Task: estimate the DFT (PBEsol) result for RP-phase Sr₅Ti₄O₁₃ (stress-free, space group Ccc2, the ideal Ruddlesden-Popper cell's axes a ≤ b, single domain at 0 K and fixed strain) (remark: the same calculation in r2SCAN+rVV10 missed its lab check; functionals disagree on whether it's polar; the soft mode is very sensitive to the pseudopotentials; seems to include a switch that may be irreversible; the cell is polar, so this may be a frozen ferroelectric's response).
Answer: secant permittivity along b between ±1 MV/cm 191, induced polarisation along the b axis at 1 MV/cm, in the stiffer sense 13.80 μC cm⁻², energy storage density at 1 MV/cm along b, in the stiffer direction 4.77 J/cm³, b-axis polarization induced by a 1 MV/cm field of the softer polarity 19.83 μC cm⁻² and energy storage density at 1 MV/cm along b, in the softer direction 4.70 J/cm³

Q: What does DFT-LDA give for anatase TiO₂ with 1 Ti replaced by Sn in a supercell of 8 formula units (monodomain P4̄2m phase under 0% (001) epitaxial strain, ideal anatase axes chosen so that a ≤ b, 0 K, lattice vectors fixed) (remark: the same calculation in r2SCAN+rVV10 missed its lab check)?
A: The cross-plane relative permittivity ε_r from the D–E chord between ±1 MV/cm is 22.9, the P(1 MV/cm) − P(0) along the film normal is 1.94 μC cm⁻² and the stored energy density at an out-of-plane field of 1 MV/cm is 0.96 J/cm³.

Q: What does DFT (PBEsol) give for an anatase TiO₂ supercell of 8 formula units with 1 Al and 1 Ta substituting for Ti (lowest in energy of the arrangements tried, relaxed to σ_ij = 0, P4̄2m space group, ideal anatase frame with a ≤ b, one domain, fixed-strain response at 0 K) (remark: the same calculation in r2SCAN+rVV10 missed its lab check)?
A: The secant permittivity along b between ±1 MV/cm is 46.7, the induced polarization ΔP along b at E = 1 MV/cm is 4.05 μC cm⁻² and the charged energy density for a b-axis field of 1 MV/cm is 2.01 J/cm³.

Q: What does DFT (PBEsol) give for perovskite SrTiO3 with 3 Hf for Ti in 8 formula units (one quasi-random cell, stress-free, space group P1, pseudocubic axes a ≤ b ≤ c, single domain at 0 K and fixed strain) (remark: the same calculation in r2SCAN+rVV10 missed its lab check; seems to include a switch that may be irreversible; the cell is polar, so this may be a frozen ferroelectric's response; omits the quantum motion that keeps real SrTiO3 non-polar)?
A: The secant permittivity along b between ±1 MV/cm is 195, the induced polarisation along the b axis at 1 MV/cm, in the stiffer sense is 5.07 μC cm⁻², the energy storage density at 1 MV/cm along b, in the stiffer direction is 2.40 J/cm³, the b-axis polarization induced by a 1 MV/cm field of the softer polarity is 29.20 μC cm⁻² and the energy storage density at 1 MV/cm along b, in the softer direction is 7.02 J/cm³.

Task: estimate the r²SCAN+rVV10 with PBEsol's Born charges and ε∞ result for LaAlO₃ (perovskite) ((110) film at -2% biaxial strain, space group Imma, pseudocubic axes a ≤ b, single domain at 0 K and fixed strain) (remark: not checked against measurements).
Answer: cross-plane relative permittivity ε_r from the D–E chord between ±1 MV/cm 24.5, P(1 MV/cm) − P(0) along the film normal 2.08 μC cm⁻² and stored energy density at an out-of-plane field of 1 MV/cm 1.04 J/cm³

Task: estimate the r²SCAN+rVV10 with PBEsol's Born charges and ε∞ result for anatase TiO2 ((112) film at 0% biaxial strain, space group I41/amd, the ideal anatase cell's axes a ≤ b, single domain at 0 K and fixed strain) (remark: this method missed its lab check).
Answer: cross-plane relative permittivity ε_r from the D–E chord between ±1 MV/cm 50.2, P(1 MV/cm) − P(0) along the film normal 4.36 μC cm⁻² and stored energy density at an out-of-plane field of 1 MV/cm 2.17 J/cm³

Task: estimate the DFT (PBEsol) result for perovskite (SrTiO₃)_4 containing 3 substitutional Ba at Sr positions (lowest arrangement found, (110) film at 0% biaxial strain, space group Pm, pseudocubic axes a ≤ b, single domain at 0 K and fixed strain) (remark: the same calculation in r2SCAN+rVV10 missed its lab check; for one orientation of the dopants; the cell is polar, so this may be a frozen ferroelectric's response; omits the quantum motion that keeps real SrTiO3 non-polar).
Answer: cross-plane relative permittivity ε_r from the D–E chord between ±1 MV/cm 63.1, polarisation response to a 1 MV/cm field normal to the film, in the less polarisable sense 4.47 μC cm⁻² and dielectric energy storage density under 1 MV/cm perpendicular to the film for the stiffer field sign 2.14 J/cm³

Q: What does DFT-LDA give for RP-phase Sr₂TiO₄ ((001)-oriented single-domain I4/mmm film, misfit strain u_m = -2%, parent RP axes ordered a ≤ b, 0 K, fixed-strain boundary conditions) (remark: the same calculation in r2SCAN+rVV10 missed its lab check)?
A: The cross-plane relative permittivity ε_r from the D–E chord between ±1 MV/cm is 21.5, the P(1 MV/cm) − P(0) along the film normal is 1.82 μC cm⁻² and the stored energy density at an out-of-plane field of 1 MV/cm is 0.91 J/cm³.

Q: What does DFT-LDA give for perovskite SrTiO3 with 1 La for Sr and 1 N for O in 4 formula units (lowest arrangement found, stress-free, space group P1, pseudocubic axes a ≤ b ≤ c, single domain at 0 K and fixed strain) (remark: the same calculation in r2SCAN+rVV10 missed its lab check; the cell is polar, so this may be a frozen ferroelectric's response; omits the quantum motion that keeps real SrTiO3 non-polar)?
A: The effective k value along a over ±1 MV/cm is 139, the change in a-axis polarization from 0 to 1 MV/cm for the field polarity with the smaller response is 11.04 μC cm⁻², the ESD at 1 MV/cm along a (stiffer bias polarity) is 4.90 J/cm³, the a-axis polarisation induced by a field of 1 MV/cm in the more polarisable sense is 13.36 μC cm⁻² and the capacitive energy density at an a-axis electric field of 1 MV/cm with the softer polarity is 6.11 J/cm³.

Task: estimate the DFT (PBEsol) result for a rutile-type TiO₂–HfO₂ superlattice with (100) interfaces (3 and 3 cation planes in turn, stress-free, space group P2, the ideal rutile cell's axes, single domain at 0 K and fixed strain) (remark: the same calculation in r2SCAN+rVV10 missed its lab check; the cell is polar, so this may be a frozen ferroelectric's response; undoped rutile TiO2 comes out much too soft).
Answer: out-of-plane ε_r between E = ±1 MV/cm 37.8, out-of-plane ΔP at E = 1 MV/cm 3.26 μC cm⁻² and W_st (1 MV/cm, E ⊥ layers) 1.62 J/cm³

Task: estimate the r²SCAN+rVV10 with PBEsol's Born charges and ε∞ result for an anatase TiO₂ supercell of 8 formula units with 1 Al and 1 P substituting for Ti (most stable ordering identified (P1), optimized at zero stress, undistorted anatase axes labeled so that a ≤ b, single-domain state at 0 K and fixed strain) (remark: this method missed its lab check; the cell is polar, so this may be a frozen ferroelectric's response).
Answer: secant permittivity along b between ±1 MV/cm 41.4, induced polarisation along the b axis at 1 MV/cm, in the stiffer sense 3.58 μC cm⁻², energy storage density at 1 MV/cm along b, in the stiffer direction 1.78 J/cm³, b-axis polarization induced by a 1 MV/cm field of the softer polarity 3.58 μC cm⁻² and energy storage density at 1 MV/cm along b, in the softer direction 1.79 J/cm³

Task: estimate the r²SCAN+rVV10 with PBEsol's Born charges and ε∞ result for perovskite SrTiO₃ with 1 V_Sr + 1 V_O per 8 f.u. (clamped single-domain crystal at 0 K, lowest-energy atomic arrangement found, optimized at zero stress, space group Cm, referred to pseudocubic axes a ≤ b ≤ c) (remark: this method missed its lab check; functionals disagree on whether it's polar; seems to include a switch that may be irreversible; the cell is polar, so this may be a frozen ferroelectric's response; omits the quantum motion that keeps real SrTiO3 non-polar).
Answer: large-signal ε_r (E ∥ c, ±1 MV/cm) 165, induced dipole moment per unit volume at 1 MV/cm along +c or −c, whichever is dielectrically stiffer 8.17 μC cm⁻², U_stored (1 MV/cm, E ∥ c, stiffer polarity) 3.34 J/cm³, ΔP_c at 1 MV/cm (E ∥ c, softer sense) 20.90 μC cm⁻² and volumetric energy density stored on charging to 1 MV/cm along c with the softer bias polarity 3.49 J/cm³

Task: estimate the DFT-LDA result for SrTiO₃ (perovskite) ((111) film clamped to the lattice of SrIrO3, space group Cc, pseudocubic axes a ≤ b ≤ c, single domain at 0 K and fixed strain) (remark: the same calculation in r2SCAN+rVV10 missed its lab check; functionals disagree on how polar it is; seems to include a switch that may be irreversible; the cell is polar, so this may be a frozen ferroelectric's response; omits the quantum motion that keeps real SrTiO3 non-polar).
Answer: cross-plane relative permittivity ε_r from the D–E chord between ±1 MV/cm 298, polarisation response to a 1 MV/cm field normal to the film, in the less polarisable sense 21.12 μC cm⁻² and dielectric energy storage density under 1 MV/cm perpendicular to the film for the stiffer field sign 5.41 J/cm³

Q: What does DFT (PBEsol) give for rutile TiO₂ codoped with 1 Be_Ti and 2 Ta_Ti per 8 f.u. (lowest-energy config. found, zero-stress cell, s.g. Cm, ideal-rutile axes a ≤ b, monodomain, const. strain, 0 K) (remark: the same calculation in r2SCAN+rVV10 missed its lab check; the rutile cell is partly reconstructed; the cell is polar, so this may be a frozen ferroelectric's response; undoped rutile TiO2 comes out much too soft)?
A: The secant permittivity along b between ±1 MV/cm is 113, the induced polarisation along the b axis at 1 MV/cm, in the stiffer sense is 7.52 μC cm⁻², the energy storage density at 1 MV/cm along b, in the stiffer direction is 3.55 J/cm³, the b-axis polarization induced by a 1 MV/cm field of the softer polarity is 12.37 μC cm⁻² and the energy storage density at 1 MV/cm along b, in the softer direction is 6.97 J/cm³.

Task: estimate the DFT (PBEsol) result for a superlattice of alternating (001) layers of rock-salt MgO and BeO (1 and 1 cation planes in turn, stress-free, space group P21, pseudocubic axes a ≤ b, single domain at 0 K and fixed strain) (remark: not checked against measurements; the rock-salt cell is probably only metastable; r2SCAN+rVV10 misses the rise in permittivity seen in real (Be,Mg)O films).
Answer: out-of-plane ε_r between E = ±1 MV/cm 7.64, out-of-plane ΔP at E = 1 MV/cm 0.59 μC cm⁻² and W_st (1 MV/cm, E ⊥ layers) 0.29 J/cm³

Task: estimate the DFT (PBEsol) result for a (100) superlattice of rutile TiO2 and HfO2 (2 and 1 cation planes in turn, stress-free, space group Pnn2, the ideal rutile cell's axes, single domain at 0 K and fixed strain) (remark: the same calculation in r2SCAN+rVV10 missed its lab check; the rutile cell can't hold a distortion that may lower it; the cell is polar, so this may be a frozen ferroelectric's response; undoped rutile TiO2 comes out much too soft).
Answer: out-of-plane ε_r between E = ±1 MV/cm 50.4, out-of-plane ΔP at E = 1 MV/cm 4.37 μC cm⁻² and W_st (1 MV/cm, E ⊥ layers) 2.17 J/cm³

Q: What does r²SCAN+rVV10 with PBEsol's Born charges and ε∞ give for rutile-phase TiO₂ with 5 substitutional Zr on the Ti sublattice per 8-formula-unit supercell (one quasi-random cell, stress-free, space group Imm2, the ideal rutile cell's axes a ≤ b, single domain at 0 K and fixed strain) (remark: this method missed its lab check; the cell is polar, so this may be a frozen ferroelectric's response; undoped rutile TiO2 comes out much too soft)?
A: The large-signal ε_r (E ∥ c, ±1 MV/cm) is 55.3, the induced polarization ΔP_c (E ∥ c, 1 MV/cm) is 4.80 μC cm⁻² and the energy storage density at 1 MV/cm along c is 2.39 J/cm³.

Task: estimate the DFT (PBEsol) result for perovskite CaZrO3 ((001) film at +1% biaxial strain, space group P21/m, pseudocubic axes a ≤ b, single domain at 0 K and fixed strain) (remark: not checked against measurements).
Answer: cross-plane relative permittivity ε_r from the D–E chord between ±1 MV/cm 29.7, P(1 MV/cm) − P(0) along the film normal 2.54 μC cm⁻² and stored energy density at an out-of-plane field of 1 MV/cm 1.27 J/cm³

Task: estimate the DFT-LDA result for rutile-phase TiO₂ with 1 substitutional Hf on the Ti sublattice per 8-formula-unit supercell (coherent (101) epilayer on SnO₂ substrate, SG P1, ideal rutile crystal axes, single domain, 0 K, const. strain) (remark: the same calculation in r2SCAN+rVV10 missed its lab check; for one orientation of the dopants; the cell is polar, so this may be a frozen ferroelectric's response; undoped rutile TiO2 comes out much too soft).
Answer: cross-plane relative permittivity ε_r from the D–E chord between ±1 MV/cm 129, polarisation response to a 1 MV/cm field normal to the film, in the less polarisable sense 11.12 μC cm⁻² and dielectric energy storage density under 1 MV/cm perpendicular to the film for the stiffer field sign 5.48 J/cm³

Task: estimate the DFT (PBEsol) result for a superlattice of alternating (110) layers of rock-salt SrO and BaO (2 and 2 cation planes in turn, stress-free, space group Pmmn, pseudocubic axes a ≤ b, single domain at 0 K and fixed strain) (remark: not checked against measurements).
Answer: out-of-plane ε_r between E = ±1 MV/cm 35.2, out-of-plane ΔP at E = 1 MV/cm 3.03 μC cm⁻² and W_st (1 MV/cm, E ⊥ layers) 1.51 J/cm³

Q: What does DFT (PBEsol) give for the 8-formula-unit anatase TiO₂ cell containing 2 substitutional La_Ti and 2 interstitial H_i (lowest in energy of the arrangements tried, relaxed to σ_ij = 0, P1̄ space group, ideal anatase frame with a ≤ b, one domain, fixed-strain response at 0 K) (remark: the same calculation in r2SCAN+rVV10 missed its lab check; the anatase cell is partly reconstructed)?
A: The secant permittivity along b between ±1 MV/cm is 26.8, the induced polarization ΔP along b at E = 1 MV/cm is 2.28 μC cm⁻² and the charged energy density for a b-axis field of 1 MV/cm is 1.14 J/cm³.

Task: estimate the r²SCAN+rVV10 with PBEsol's Born charges and ε∞ result for Sr-doped anatase TiO₂ with 1 Sr substituting for Ti and 1 oxygen vacancy per 16 formula units (lowest arrangement found, stress-free, space group Pm, the ideal anatase cell's axes a ≤ b, single domain at 0 K and fixed strain) (remark: this method missed its lab check; the cell is polar, so this may be a frozen ferroelectric's response).
Answer: secant permittivity along b between ±1 MV/cm 58.2, induced polarization ΔP along b at E = 1 MV/cm 5.07 μC cm⁻² and charged energy density for a b-axis field of 1 MV/cm 2.43 J/cm³

Task: estimate the DFT (PBEsol) result for LaLuO₃ (perovskite) ((001) film, -2% epitaxial strain, P21/m phase, pseudocubic a ≤ b, monodomain, at constant strain and T = 0 K) (remark: not checked against measurements).
Answer: cross-plane relative permittivity ε_r from the D–E chord between ±1 MV/cm 33.1, P(1 MV/cm) − P(0) along the film normal 2.84 μC cm⁻² and stored energy density at an out-of-plane field of 1 MV/cm 1.43 J/cm³

Q: What does DFT-LDA give for a perovskite CaTiO₃ supercell of 8 formula units with 1 O replaced by N and another 1 by F (most favorable arrangement found, cell and ions relaxed, space group P1, pseudo-cubic axes with a ≤ b ≤ c, monodomain fixed-strain response at 0 K) (remark: the same calculation in r2SCAN+rVV10 missed its lab check; functionals disagree on how polar it is; r2SCAN+rVV10 overestimates undoped CaTiO3's permittivity)?
A: The secant permittivity along b between ±1 MV/cm is 104, the induced polarisation along the b axis at 1 MV/cm, in the stiffer sense is 8.98 μC cm⁻², the energy storage density at 1 MV/cm along b, in the stiffer direction is 4.23 J/cm³, the b-axis polarization induced by a 1 MV/cm field of the softer polarity is 9.24 μC cm⁻² and the energy storage density at 1 MV/cm along b, in the softer direction is 4.39 J/cm³.

Q: What does DFT (PBEsol) give for anatase TiO₂ with 4 Ti replaced by Zr in a supercell of 8 formula units (P21, one SQS relaxed to σ_ij = 0, ideal anatase frame with a ≤ b, single domain, 0 K, constant strain) (remark: the same calculation in r2SCAN+rVV10 missed its lab check; functionals disagree on how polar it is; seems to include a switch that may be irreversible; the cell is polar, so this may be a frozen ferroelectric's response)?
A: The secant permittivity along b between ±1 MV/cm is 89.7, the induced polarisation along the b axis at 1 MV/cm, in the stiffer sense is 3.30 μC cm⁻², the energy storage density at 1 MV/cm along b, in the stiffer direction is 1.55 J/cm³, the b-axis polarization induced by a 1 MV/cm field of the softer polarity is 12.41 μC cm⁻² and the energy storage density at 1 MV/cm along b, in the softer direction is 3.34 J/cm³.

Q: What does DFT-LDA give for a superlattice of alternating (111) layers of rock-salt MgO and BeO ((m, n) = (3, 1) cation planes, relaxed to stress σ = 0, SG C2/m, pc axes a ≤ b ≤ c, single domain, T = 0 K, const. strain) (remark: not checked against measurements; the rock-salt cell is probably only metastable; r2SCAN+rVV10 misses the rise in permittivity seen in real (Be,Mg)O films)?
A: The out-of-plane ε_r between E = ±1 MV/cm is 10.5, the out-of-plane ΔP at E = 1 MV/cm is 0.84 μC cm⁻² and the W_st (1 MV/cm, E ⊥ layers) is 0.42 J/cm³.

Task: estimate the DFT-LDA result for perovskite LaScO3 ((110) film at 0% biaxial strain, space group P-1, pseudocubic axes a ≤ b, single domain at 0 K and fixed strain) (remark: not checked against measurements).
Answer: cross-plane relative permittivity ε_r from the D–E chord between ±1 MV/cm 30.3, P(1 MV/cm) − P(0) along the film normal 2.59 μC cm⁻² and stored energy density at an out-of-plane field of 1 MV/cm 1.30 J/cm³